Simulation summary

Compound & Symmetry & Method & Result \\
\hline
GaGeO₃ & P3̄1m, trigonal & the study of doping limits (r²SCAN, against HSE06's band edges) & p-type pinning level E_pin − E_VBM 2.26 eV \\
Sc₂CaTe₄ & C2/m, monoclinic & the study of doping limits (r²SCAN+rVV10, against HSE06's band edges) & p-type pinning level E_pin − E_VBM -0.03 eV; n-type doping limit (E_CBM − EF) 0.17 eV \\
Ag₃PS₄ & Pmn2₁, orthorhombic & the study of doping limits (r²SCAN+rVV10, against HSE06's band edges) & p-type pinning level E_pin − E_VBM -0.11 eV; n-type doping limit (E_CBM − EF) 1.00 eV; lower of the n-type and p-type doping limits -0.11 eV \\
rhombohedral Sb₂Se₃ & - & the study of doping limits (r²SCAN+rVV10, against HSE06's band edges) & p-type pinning level E_pin − E_VBM -0.48 eV; n-type doping limit (E_CBM − EF) 0.06 eV \\
ZrLu₂O₅ & C2/c, monoclinic & the study of doping limits (r²SCAN, against HSE06's band edges) & p-type pinning level E_pin − E_VBM 2.17 eV; n-type doping limit (E_CBM − EF) 0.845 eV \\
Ba₃GeO & Pnma, orthorhombic & the study of doping limits (r²SCAN+rVV10, against HSE06's band edges) & p-type pinning level E_pin − E_VBM -0.48 eV \\
β-GaTe & - & the study of doping limits (r²SCAN+rVV10, against HSE06's band edges) & p-type pinning level E_pin − E_VBM -1.15 eV \\
Ag2CdSnSe3S & P1 & the study of doping limits (r²SCAN+rVV10, against HSE06's band edges) & p-type pinning level E_pin − E_VBM 0.41 eV; n-type doping limit (E_CBM − EF) 0.09 eV \\
ZnAlSbTe & P3m1 & the study of doping limits (r²SCAN+rVV10, against HSE06's band edges) & p-type pinning level E_pin − E_VBM 0.23 eV; n-type doping limit (E_CBM − EF) 0.91 eV; lower of the n-type and p-type doping limits 0.23 eV \\
Al2Mo3O12 & Pbcn & the study of doping limits (r²SCAN, against HSE06's band edges) & p-type pinning level E_pin − E_VBM 1.40 eV \\
Pr₂O₂S & P3̄m1, trigonal & the study of doping limits (r²SCAN, against HSE06's band edges) & p-type pinning level E_pin − E_VBM 0.52 eV; n-type doping limit (E_CBM − EF) -0.57 eV \\
MgAg₂SiSe₄ & Pc, monoclinic & the study of doping limits (r²SCAN, against HSE06's band edges) & p-type pinning level E_pin − E_VBM 0.45 eV; n-type doping limit (E_CBM − EF) 0.89 eV \\